Formula	Space group	Case	Method	Remark	Defect formation energy [eV]
Co4 Sc1 Ti1	F-43m, cubic	neutral Co vacancy (V_Co), relative to the pure elements, supercell of 24 atoms	DFT-PBEsol	doubtful: it includes the strain energy of another functional's geometry	2.2
TaNbN2	Amm2	neutral N vacancy, under +3% of biaxial strain in the (11-20) plane, 32-atom cell, from the pure elements	DFT-PBE	-	2.7
TiTaC2	R-3m	neutral Ti-on-Ta antisite, 28-atom cell, from the pure elements	PET-OMAD-S (machine-learned potential)	-	-0.5
C2 Ge2 Si3 Sn1	R3m, rhombohedral	neutral Ge vacancy (V_Ge) (3-fold site), relative to the pure elements, supercell of 32 atoms	MACE-MPA-0 (machine-learned potential)	-	0.8